trigonal BiKCsF6 [P-31c] was studied in DFT-r2SCAN, where its n(Cs 5p) per atom summed over filled states equals 6.0, its band center ε_5p − E_VBM of occupied Cs states equals -6.28 eV, its n(K 3p) per atom summed over filled states equals 6.0, its band center ε_3p − E_VBM of occupied K states equals -11.44 eV, its n(Bi 6s) per atom summed over filled states equals 1.5 and its band center ε_6s − E_VBM of occupied Bi states equals -8.13 eV.
Within DFT-r2SCAN, tetragonal PaRb3F8 [I4/mmm] is found to have a n(Rb 4p) per atom summed over filled states of 6.0, a band center ε_4p − E_VBM of occupied Rb states of -6.51 eV, a n(Pa 6d) per atom summed over filled states of 1.3, a band center ε_6d − E_VBM of occupied Pa states of -2.36 eV, a n(Pa 5f) per atom summed over filled states of 1.3 and a band center ε_5f − E_VBM of occupied Pa states of -1.33 eV.
LaRh2Al9 [P6/mmm] was studied in DFT-r2SCAN, where its n(Al 3p) per atom summed over filled states equals 2.1 and its centroid of the occupied Al 3p PDOS (E_F = 0) equals -4.03 eV.
monoclinic CeBa2K3O6 [C2/m] was studied in DFT-r2SCAN, where its n(K 3p) per atom summed over filled states equals 6.0, its centroid of the occupied K 3p PDOS (E_F = 0) equals -12.41 eV, its n(Ba 5p) per atom summed over filled states equals 5.9, its centroid of the occupied Ba 5p PDOS (E_F = 0) equals -10.42 eV, its n(Ce 5d) per atom summed over filled states equals 1.5 and its centroid of the occupied Ce 5d PDOS (E_F = 0) equals -1.64 eV.
Within r2SCAN+U, triclinic FeCuFrF6 [P1] is found to have a n(Cu 3d) per atom summed over filled states of 9.1, a band center ε_3d − E_VBM of occupied Cu states of -2.09 eV, a n(Fe 3d) per atom summed over filled states of 5.5, a band center ε_3d − E_VBM of occupied Fe states of -6.88 eV, a n(F 2p) per atom summed over filled states of 5.7 and a band center ε_2p − E_VBM of occupied F states of -4.23 eV.
Within DFT-r2SCAN, orthorhombic MnYSi [Pnma] is found to have a n(Y 4d) per atom summed over filled states of 2.2, a centroid of the occupied Y 4d PDOS (E_F = 0) of -2.23 eV, a n(Mn 3d) per atom summed over filled states of 5.6, a centroid of the occupied Mn 3d PDOS (E_F = 0) of -3.05 eV, a n(Si 3p) per atom summed over filled states of 3.4 and a centroid of the occupied Si 3p PDOS (E_F = 0) of -2.67 eV.
monoclinic Pb2Cs2Te3 [C2/c] was studied in r2SCAN+rVV10, where its n(Cs 5p) per atom summed over filled states equals 6.0, its band center ε_5p − E_VBM of occupied Cs states equals -8.87 eV, its n(Pb 6s) per atom summed over filled states equals 1.9, its band center ε_6s − E_VBM of occupied Pb states equals -7.83 eV, its n(Pb 6p) per atom summed over filled states equals 1.9 and its n(Te 5s) per atom summed over filled states equals 1.8.
Within DFT-r2SCAN, tetragonal Pt2LaP2 [I4/mmm] is found to have a n(P 3p) per atom summed over filled states of 3.5 and a centroid of the occupied P 3p PDOS (E_F = 0) of -5.02 eV.